According to DFT (r2SCAN), the (101) Cr1 Ni4 surface [I4/m, #87] (8.7 Å film) has a work function of 4.68 eV. At the DFT (r2SCAN) level, the (100) Ni3 Sb1 Sn2 surface [Cmcm, #63] (17.7 Å film) shows a work function of 4.62 eV.